A B atom occupying a Ge lattice site in alpha-quartz GeO$_{2}$ (space group P3$_{1}$21) (charge +1, spin 1, about C1 symmetry, nucleus: O with 1 B at 1.48 Å and 1 Ge at 1.83 Å, 2.4 Å from the atom with the most spin) was studied in HSE06 hybrid DFT (remark: a lower, rearranged state exists), where its oxygen-17 hyperfine interaction tensor eigenvalue closest to zero equals 22.2 MHz, its ¹⁷O principal hyperfine coupling constant (middle by magnitude) equals 23.6 MHz, its principal component of A(¹⁷O) with the largest absolute value equals -112 MHz and its core-polarization contribution to the ¹⁷O isotropic hyperfine coupling constant equals 38.3 MHz. An Al atom occupying a Zr lattice site in monoclinic ZrO$_{2}$ (space group P2$_{1}$/c) (charge +1, spin 1, about C1 symmetry, nucleus: O with 3 Zr at 2.15 to 2.23 Å, 2.6 Å from the atom with the most spin) was studied in HSE06 hybrid DFT (remark: a lower, rearranged state exists), where its oxygen-17 hyperfine interaction tensor eigenvalue closest to zero equals 34.8 MHz, its ¹⁷O principal hyperfine coupling constant (middle by magnitude) equals 35.4 MHz, its principal component of A(¹⁷O) with the largest absolute value equals -145 MHz and its core-polarization contribution to the ¹⁷O isotropic hyperfine coupling constant equals 51.6 MHz. Within HSE06 hybrid DFT, C on O's site in HfZrO4 (space group Pc) (polar orthorhombic phase, Hf and Zr in alternate (001) planes, charge -1, spin 1/2, on the O site with 2 Hf and 2 Zr at a mean 2.19 Å, about C1 symmetry, nucleus: O with 2 Hf at 2.13 to 2.23 Å and 2 Zr at 2.17 to 2.28 Å, 2.55 Å from the atom with the most spin) (remark: this charge is never the stable one) is found to have an oxygen-17 hyperfine interaction tensor eigenvalue closest to zero of -14.1 MHz, a ¹⁷O principal hyperfine coupling constant (middle by magnitude) of -14.2 MHz, a principal component of A(¹⁷O) with the largest absolute value of -39.6 MHz and a core-polarization contribution to the ¹⁷O isotropic hyperfine coupling constant of 6.46 MHz. A P atom occupying a Si lattice site in quartz (SiO$_{2}$) (space group P3$_{2}$21) (charge 0, spin 1/2, about C2 symmetry, nucleus: O with 1 Si at 1.62 Å and 1 P at 1.67 Å, 1.67 Å from the atom with the most spin, mean of 2 alike) was studied in HSE06 hybrid DFT (remark: this charge is never the stable one), where its oxygen-17 hyperfine interaction tensor eigenvalue closest to zero equals -113 MHz, its ¹⁷O principal hyperfine coupling constant (middle by magnitude) equals -115 MHz, its principal component of A(¹⁷O) with the largest absolute value equals -202 MHz and its core-polarization contribution to the ¹⁷O isotropic hyperfine coupling constant equals 21.7 MHz. Within HSE06 hybrid DFT, a Mn atom occupying a Hf lattice site in monoclinic HfO$_{2}$ (space group P2$_{1}$/c) (charge +1, spin 2, about C1 symmetry, nucleus: O with 3 Hf at 2.05 to 2.14 Å, 5.19 Å from the atom with the most spin) (remark: the ground state is unsure) is found to have an oxygen-17 hyperfine interaction tensor eigenvalue closest to zero of 0.40 MHz, a ¹⁷O principal hyperfine coupling constant (middle by magnitude) of 0.53 MHz, a principal component of A(¹⁷O) with the largest absolute value of -10.0 MHz and a core-polarization contribution to the ¹⁷O isotropic hyperfine coupling constant of 2.90 MHz. Interstitial O paired with a B atom occupying a C lattice site in 4H-SiC (4H polytype, charge 0, spin 1/2, on the hexagonal site of C, about Cs symmetry, nucleus: O with 1 B at 1.40 Å and 2 Si at 1.63 to 1.85 Å, part of the defect, 1.4 Å from the atom with the most spin) was studied in HSE06 hybrid DFT (remark: this charge is never the stable one), where its oxygen-17 hyperfine interaction tensor eigenvalue closest to zero equals -45.9 MHz, its ¹⁷O principal hyperfine coupling constant (middle by magnitude) equals -46.4 MHz, its principal component of A(¹⁷O) with the largest absolute value equals -90.7 MHz and its core-polarization contribution to the ¹⁷O isotropic hyperfine coupling constant equals 10.6 MHz. A vacant O site in rutile (TiO$_{2}$) (charge 0, spin 1, about C1 symmetry, nucleus: O with 3 Ti at 1.87 to 2.03 Å, 2.03 Å from the atom with the most spin, the higher in isotropic coupling's size of 2 such) was studied in HSE06 hybrid DFT, where its oxygen-17 hyperfine interaction tensor eigenvalue closest to zero equals 0.30 MHz, its ¹⁷O principal hyperfine coupling constant (middle by magnitude) equals 3.93 MHz, its principal component of A(¹⁷O) with the largest absolute value equals 4.75 MHz and its core-polarization contribution to the ¹⁷O isotropic hyperfine coupling constant equals -0.61 MHz. An As atom occupying an O lattice site in wurtzite ZnO (charge +1, spin 1, about C1 symmetry, nucleus: O with 4 Zn at 1.92 to 1.99 Å, 3.34 Å from the atom with the most spin) was studied in HSE06 hybrid DFT, where its oxygen-17 hyperfine interaction tensor eigenvalue closest to zero equals -4.87 MHz, its ¹⁷O principal hyperfine coupling constant (middle by magnitude) equals -4.96 MHz, its principal component of A(¹⁷O) with the largest absolute value equals -19.9 MHz and its core-polarization contribution to the ¹⁷O isotropic hyperfine coupling constant equals 4.09 MHz. A C atom occupying an O lattice site in α-Al$_{2}$O$_{3}$ (space group R$\bar{3}$c) (charge 0, spin 1, about C2 symmetry, nucleus: O with 4 Al at 1.85 to 1.98 Å, 2.72 Å from the atom with the most spin, mean of 2 alike) was studied in HSE06 hybrid DFT, where its oxygen-17 hyperfine interaction tensor eigenvalue closest to zero equals -2.57 MHz, its ¹⁷O principal hyperfine coupling constant (middle by magnitude) equals -2.70 MHz, its principal component of A(¹⁷O) with the largest absolute value equals -10.7 MHz and its core-polarization contribution to the ¹⁷O isotropic hyperfine coupling constant equals 1.92 MHz. N on O's site next to a vacancy of O in beta-Ga2O3 (space group C2/m) (charge 0, spin 1/2, on the O site with 3 Ga at a mean 1.91 Å and the O site with 4 Ga at a mean 2.01 Å, about Cs symmetry, nucleus: O with 4 Ga at 1.88 to 2.07 Å, 1.88 Å from the atom with the most spin) was studied in HSE06 hybrid DFT (remark: this charge is never the stable one), where its oxygen-17 hyperfine interaction tensor eigenvalue closest to zero equals -31.7 MHz, its ¹⁷O principal hyperfine coupling constant (middle by magnitude) equals -32.1 MHz, its principal component of A(¹⁷O) with the largest absolute value equals -53.1 MHz and its core-polarization contribution to the ¹⁷O isotropic hyperfine coupling constant equals 5.14 MHz. Within HSE06 hybrid DFT, a Mn atom occupying an In lattice site in bixbyite In$_{2}$O$_{3}$ (space group Ia$\bar{3}$) (charge +1, spin 3/2, on the In site with 6 O at a mean 2.18 Å, about S6 symmetry, nucleus: O with 4 In at 2.12 to 2.24 Å, 4.06 Å from the atom with the most spin, mean of 6 alike) is found to have an oxygen-17 hyperfine interaction tensor eigenvalue closest to zero of -0.56 MHz, a ¹⁷O principal hyperfine coupling constant (middle by magnitude) of -0.94 MHz, a principal component of A(¹⁷O) with the largest absolute value of -1.57 MHz and a core-polarization contribution to the ¹⁷O isotropic hyperfine coupling constant of 0.20 MHz. Within HSE06 hybrid DFT, Ag on Ga's site in InGaZnO4 (space group P2/m) (Ga and Zn ordered in rows, charge +1, spin 1/2, about Cs symmetry, nucleus: O with 2 Ga at 1.89 to 1.91 Å and 1 Zn at 2.02 Å, 2.62 Å from the atom with the most spin, mean of 2 alike) is found to have an oxygen-17 hyperfine interaction tensor eigenvalue closest to zero of 2.18 MHz, a ¹⁷O principal hyperfine coupling constant (middle by magnitude) of 2.45 MHz, a principal component of A(¹⁷O) with the largest absolute value of -14.7 MHz and a core-polarization contribution to the ¹⁷O isotropic hyperfine coupling constant of 4.46 MHz. O on N's site next to a vacancy of Ga in wurtzite GaN (space group P63mc) (charge -1, spin 1/2, about C1 symmetry, nucleus: O with 3 Ga at 1.89 to 1.90 Å, part of the defect, 3.63 Å from the atom with the most spin) was studied in HSE06 hybrid DFT, where its oxygen-17 hyperfine interaction tensor eigenvalue closest to zero equals -0.40 MHz, its ¹⁷O principal hyperfine coupling constant (middle by magnitude) equals 0.77 MHz, its principal component of A(¹⁷O) with the largest absolute value equals 0.77 MHz and its core-polarization contribution to the ¹⁷O isotropic hyperfine coupling constant equals 0.16 MHz. Within HSE06 hybrid DFT, interstitial H paired with a B atom occupying a Si lattice site in Si$_{2}$N$_{2}$O (space group Cmc2$_{1}$) (charge +1, spin 1/2, about C1 symmetry, nucleus: O with 1 B at 1.43 Å and 1 Si at 1.64 Å, 2.45 Å from the atom with the most spin) is found to have an oxygen-17 hyperfine interaction tensor eigenvalue closest to zero of -10.6 MHz, a ¹⁷O principal hyperfine coupling constant (middle by magnitude) of -10.8 MHz, a principal component of A(¹⁷O) with the largest absolute value of -32.0 MHz and a core-polarization contribution to the ¹⁷O isotropic hyperfine coupling constant of 5.51 MHz. Within HSE06 hybrid DFT, a vacant O site paired with a vacant O site in zircon-type HfSiO$_{4}$ (charge +1, spin 1/2, about C2v symmetry, nucleus: O with 1 Si at 1.66 Å and 2 Hf at 2.13 to 2.28 Å, 1.66 Å from the atom with the most spin, mean of 2 alike) is found to have an oxygen-17 hyperfine interaction tensor eigenvalue closest to zero of 1.95 MHz, a ¹⁷O principal hyperfine coupling constant (middle by magnitude) of 2.54 MHz, a principal component of A(¹⁷O) with the largest absolute value of -13.6 MHz and a core-polarization contribution to the ¹⁷O isotropic hyperfine coupling constant of 4.11 MHz. Interstitial H in hexagonal La2O3 (space group P-3m1) (charge 0, spin 1/2, about D3d symmetry, nucleus: O with 6 La at 2.72 to 2.74 Å and 1 H at 3.05 Å, 3.05 Å from the atom with the most spin, mean of 2 alike) was studied in HSE06 hybrid DFT (remark: this charge is never the stable one), where its oxygen-17 hyperfine interaction tensor eigenvalue closest to zero equals 0.19 MHz, its ¹⁷O principal hyperfine coupling constant (middle by magnitude) equals 0.19 MHz, its principal component of A(¹⁷O) with the largest absolute value equals -4.78 MHz and its core-polarization contribution to the ¹⁷O isotropic hyperfine coupling constant equals 1.25 MHz. Interstitial C next to interstitial O in diamond cubic Si (space group Fd-3m) (charge +1, spin 1/2, about Cs symmetry, nucleus: O with 3 Si at 1.77 to 1.84 Å, part of the defect, 2.53 Å from the atom with the most spin) was studied in HSE06 hybrid DFT (remark: sensitive to the k-mesh), where its oxygen-17 hyperfine interaction tensor eigenvalue closest to zero equals 2.38 MHz, its ¹⁷O principal hyperfine coupling constant (middle by magnitude) equals 3.10 MHz, its principal component of A(¹⁷O) with the largest absolute value equals 3.90 MHz and its core-polarization contribution to the ¹⁷O isotropic hyperfine coupling constant equals -0.45 MHz. A vacancy of Mg next to a vacancy of O in MgO (space group Fm-3m) (charge -1, spin 1/2, about C4v symmetry, nucleus: O with 5 Mg at 1.99 to 2.06 Å, 4.81 Å from the atom with the most spin, mean of 4 alike) was studied in HSE06 hybrid DFT, where its oxygen-17 hyperfine interaction tensor eigenvalue closest to zero equals -6.42 MHz, its ¹⁷O principal hyperfine coupling constant (middle by magnitude) equals -6.42 MHz, its principal component of A(¹⁷O) with the largest absolute value equals -11.3 MHz and its core-polarization contribution to the ¹⁷O isotropic hyperfine coupling constant equals 1.08 MHz.